First-principles data

Task: estimate the r²SCAN result for Co₄SiGe₃ [Cm].
Answer: density 8.001 g cm⁻³, average nearest-neighbor distance 2.359 angstrom, cell length a 11.25 angstrom, cell length b 3.739 angstrom, c lattice constant 4.844 angstrom and β (conventional cell) 101.0 degrees

Q: What does r²SCAN give for Sc₆Cu₄AlIn [I4/mmm]?
A: The density is 5.019 g cm⁻³, the average nearest-neighbor distance is 2.835 angstrom, the cell length a is 4.639 angstrom, the c lattice constant is 20.47 angstrom, the avg. distance from Al to its 14 NNs is 3.161 angstrom and the avg. distance from In to its 14 NNs is 3.162 angstrom.

Q: What does HSE06 give for Y₂TaBiO₈ [I-4m2]?
A: The density is 6.396 g cm⁻³, the average nearest-neighbor distance is 1.970 angstrom, the cell length a is 7.281 angstrom, the c lattice constant is 6.815 angstrom, the avg. distance from Bi to its 4 NNs is 1.969 angstrom and the avg. distance from Ta to its 4 NNs is 1.846 angstrom.

Task: estimate the HSE06 result for Fr₃KBr₂Cl₂ [Cmmm].
Answer: density 4.254 g cm⁻³, average nearest-neighbor distance 3.509 angstrom, cell length a 10.10 angstrom, cell length b 14.48 angstrom, c lattice constant 5.014 angstrom and avg. distance from Br to its 6 NNs 3.583 angstrom